First-principles data

We ran r2SCAN on HSE06 geometries on Al on Si's site next to interstitial H in Si2N2O (Cmc21) (charge -1, spin 1/2, about C1 symmetry, nucleus: H with 2 O at 2.39 to 2.46 Å and 2 N at 2.46 to 2.55 Å, part of the defect and with the most spin) (remark: this charge is never the stable one) and found that its isotropic ¹H HFCC a_iso is 1399 MHz, its ¹H dipolar hyperfine coupling T (A∥ = a_iso + 2T) is -0.88 MHz and its site spin magnetisation (Voronoi-cell integration) is 0.827 electrons.

When a nearest-neighbor N_P–O_P pair in zinc-blende InP (#216) (charge 0, Cs symmetry, local vibrational mode: the 3rd highest of 6, mainly a stretch of In-N) is calculated with r²SCAN, the KE(defect N)/KE(mode) is 0.86, the KE(defect O)/KE(mode) is 0.05, the squared amplitude of the normalised mass-weighted eigenvector on one In atom at a distance of 2.27 Å from the defect N is 0.03 and the angular deviation from ⟨111⟩ of the motion of the nitrogen atom in the defect is 5 deg.

When fluorine-assisted abstraction Si2H6* + F* → SiH3SiH2* + HF* on Ir(111) precovered with 11.6 F per nm² (surface cell area 1.03 nm²) is calculated with harmonic transition-state theory on rev-vdW-DF2 (remark: this method missed its lab check on clean surfaces' barriers; a pose with a barely broken bond is lower; an adsorbate has partly split; an adsorbed state may be short-lived; it may split as it lands; only an estimate, as no saddle converged; may be too fast, as any rise to the separated fragments isn't counted), the log10(kf/s⁻¹) at 200 °C, per site at unit coverages is 8.5, the log10(kf/s⁻¹) at 300 °C, per site at unit coverages is 9.3 and the log10(kf/s⁻¹) at 400 °C, per site at unit coverages is 9.8.

We ran RPBE on rescaled r2SCAN geometries on a suspended (0001)-oriented film, 0.8 nm in thickness, of MoP (#187) (thickness 5 atomic layers, two Mo-terminated surfaces, plus an ordered top-side Cl adlayer, areal density 5.5 at./nm²) (remark: not checked against measurements; the adsorbed atoms are so close that they probably repel and overlap) and found that its adsorption energy per Cl atom relative to ½ Cl2 (negative = bound, no ZPE) is -2.76 eV.

We ran ωB97M-V without VV10//ωB97X-D3(BJ) on gaseous RhH(PF3)2 (name: hydridobis(trifluorophosphine)rhodium) (remark: not checked against measurements) and found that its mean static electronic polarizability ⟨α⟩ is 12.9 Å^3.

We ran rev-vdW-DF2 with HSE06 band edges on Mo_i in 3C-SiC (#216) (each chemical potential set to the energy per atom of the pure element) (remark: a lower state may be missing; not checked against measurements) and found that its formation energy ΔEf with the Fermi level at the center of the bandgap is 8.85 eV and its q minimizing the formation energy E_f(q) at EF = Eg/2 above the VBM is 1 e.

We ran ωB97M-V//ωB97X-D3(BJ) on gaseous GaMe2(AsH3) (name: (arsine)dimethylgallium) and found that its Ga 4p component of the MO hosting the attached electron after geometry relaxation of the anion is 36 %, its Ga 4s component of the MO hosting the attached electron after geometry relaxation of the anion is 26 %, its C 2p component of the MO hosting the attached electron after geometry relaxation of the anion is 14 %, its H 1s component of the MO hosting the attached electron after geometry relaxation of the anion is 10 %, its weight of the relaxed anion's excess-electron orbital outside the span of the occupied free-atom shells is 6 % and its RMS radius of the excess-electron orbital in the relaxed anion is 2.3 Å.

We ran LC-ωPBE-D3(BJ)/SMD//B3LYP-D4 on the wet-etch step in which aqueous OH⁻ cleaves the SiC or SiCO model cluster Si(CH2SiH3)(OH)2-CH2SiH3 at the Si-C bond (3 extra explicit H2O, [etchant] = 1 M, associative pathway) (remark: this method missed its lab check) and found that its Gibbs free energy barrier at 25 °C (largest rise from the reactants or any preceding minimum) is 127.3 kJ/mol and its decadic logarithm of the Eyring–Polanyi rate per bond in s⁻¹ at 25 °C with etchant at 1 mol dm⁻³ is -9.5.

We ran ωB97X-D3(BJ) on gaseous SnF4⁺ (doublet, cation of: tin tetrafluoride) and found that its Sn partial atomic charge (Hirshfeld) is 1.25 e, its least positive Hirshfeld partial charge among the fluorine atoms is -0.14 e, its maximum Hirshfeld partial charge among the F atoms is 0.02 e, its Hirshfeld Nα − Nβ for the Sn atom is -0.01, its minimum Hirshfeld spin population on any F atom is -0.01 and its maximum Hirshfeld Nα − Nβ on one F atom is 0.51.

When vacancy-compensated Hf-doped rocksalt Al0.67Sc0.33N (Hf on 12.5% and vacancies on 4.17% of all cation sites) (zero external stress, random alloy modelled by one Al24Sc16Hf6N48 SQS) is calculated with HSE06 on r2SCAN+rVV10 geometries (remark: not checked against measurements), the E_VBM − E_VBM(wurtzite), aligned at the anions is 0.48 eV and the CBM offset from the wurtzite phase with alignment at the anions is -1.53 eV.

We ran r2SCAN ΔSCF on HSE06 geometries on an O atom (bonded to 4 Al at 1.82 to 2.03 Å; 2.8 Å into the amorphous Al2O3 from the interface) in a stack of Al2O3/In0.5Ga0.5As(110) (remark: atoms' shifts narrowly missed their lab check; one small model of the interface; the alloy is an ordered stand-in) and found that its O 1s binding energy shift relative to the average inside the amorphous Al2O3 is 0.00 eV.

When a C atom (bonded to 2 C and N, and to W of the surface) of intact adsorbed aniline on clean W(110) (0.88 nm⁻² coverage) is calculated with RPBE ΔSCF on r2SCAN+rVV10 geometries (remark: not checked against measurements), the core-level C 1s binding-energy shift (relative to C bonded to N and 2 C in gaseous aniline, after adding the adsorbate-free surface's work function) is -0.73 eV.